Calculated properties

According to r²SCAN+rVV10, Tl2CdSnSe4 [I-42m] has an average atomic basin volume of thallium from Bader analysis of 27.9 Å3, an average atomic basin volume of cadmium from Bader analysis of 20.3 Å3, an average atomic basin volume of tin from Bader analysis of 19.7 Å3 and an average atomic basin volume of selenium from Bader analysis of 31.8 Å3.
At the r²SCAN+rVV10 level, Sb3AsSe6 [P21/m] shows an average atomic basin volume of antimony from Bader analysis of 23.2 Å3, an average atomic basin volume of arsenic from Bader analysis of 21.8 Å3 and an average atomic basin volume of selenium from Bader analysis of 31.3 Å3.
According to r2SCAN, La2Pd3ZnP4 [P-4m2] has an average atomic basin volume of lanthanum from Bader analysis of 20.9 Å3, an average atomic basin volume of palladium from Bader analysis of 17.6 Å3, an average atomic basin volume of zinc from Bader analysis of 13.4 Å3 and an average atomic basin volume of phosphorus from Bader analysis of 18.5 Å3.
At the r²SCAN+U level, CaMoF5 [C2/c] shows an average atomic basin volume of calcium from Bader analysis of 11.8 Å3, an average atomic basin volume of molybdenum from Bader analysis of 13.4 Å3 and an average atomic basin volume of fluorine from Bader analysis of 16.7 Å3.
At the r2SCAN level, LiLaSiO4 [P21/c] shows an average atomic basin volume of lithium from Bader analysis of 3.5 Å3, an average atomic basin volume of lanthanum from Bader analysis of 18.7 Å3, an average atomic basin volume of silicon from Bader analysis of 2.8 Å3 and an average atomic basin volume of oxygen from Bader analysis of 17.0 Å3.
At the r2SCAN level, Er2RuIn [P4/mmm] shows an average atomic basin volume of erbium from Bader analysis of 16.5 Å3, an average atomic basin volume of ruthenium from Bader analysis of 25.8 Å3 and an average atomic basin volume of indium from Bader analysis of 30.3 Å3.
According to r2SCAN, Ti4W2C3As3 [C2/c] has an average atomic basin volume of titanium from Bader analysis of 8.8 Å3, an average atomic basin volume of tungsten from Bader analysis of 13.4 Å3, an average atomic basin volume of carbon from Bader analysis of 12.1 Å3 and an average atomic basin volume of arsenic from Bader analysis of 20.0 Å3.
According to r2SCAN, Cu4P [I-42m] has an average atomic basin volume of copper from Bader analysis of 12.3 Å3 and an average atomic basin volume of phosphorus from Bader analysis of 14.9 Å3.
At the r²SCAN+U level, Ra2ScUO6 [Fm-3m] shows an average atomic basin volume of radium from Bader analysis of 25.6 Å3, an average atomic basin volume of scandium from Bader analysis of 8.5 Å3, an average atomic basin volume of uranium from Bader analysis of 14.7 Å3 and an average atomic basin volume of oxygen from Bader analysis of 14.1 Å3.
According to r2SCAN, MgPtAg [C2/m] has an average atomic basin volume of magnesium from Bader analysis of 5.4 Å3, an average atomic basin volume of platinum from Bader analysis of 25.4 Å3 and an average atomic basin volume of silver from Bader analysis of 18.1 Å3.
At the r2SCAN level, BaPd3Al5 [Cmcm] shows an average atomic basin volume of barium from Bader analysis of 26.7 Å3, an average atomic basin volume of palladium from Bader analysis of 31.6 Å3 and an average atomic basin volume of aluminum from Bader analysis of 10.6 Å3.
According to r2SCAN, NaCaRh4Ge4 [P4/mmm] has an average atomic basin volume of sodium from Bader analysis of 9.0 Å3, an average atomic basin volume of calcium from Bader analysis of 13.4 Å3, an average atomic basin volume of rhodium from Bader analysis of 20.0 Å3 and an average atomic basin volume of germanium from Bader analysis of 18.8 Å3.
According to r²SCAN+U+rVV10, RbSnVCl6 [P312] has an average atomic basin volume of rubidium from Bader analysis of 28.6 Å3, an average atomic basin volume of tin from Bader analysis of 22.2 Å3, an average atomic basin volume of vanadium from Bader analysis of 9.5 Å3 and an average atomic basin volume of chlorine from Bader analysis of 33.4 Å3.
According to r2SCAN, Y3Zn [Cmcm] has an average atomic basin volume of yttrium from Bader analysis of 24.6 Å3 and an average atomic basin volume of zinc from Bader analysis of 35.7 Å3.
According to r2SCAN, TiNb6In2 [C2/m] has an average atomic basin volume of titanium from Bader analysis of 12.3 Å3, an average atomic basin volume of niobium from Bader analysis of 18.8 Å3 and an average atomic basin volume of indium from Bader analysis of 21.7 Å3.
According to r²SCAN+U, NaLaCu2F8 [I422] has an average atomic basin volume of sodium from Bader analysis of 8.2 Å3, an average atomic basin volume of lanthanum from Bader analysis of 17.4 Å3, an average atomic basin volume of copper from Bader analysis of 10.4 Å3 and an average atomic basin volume of fluorine from Bader analysis of 14.1 Å3.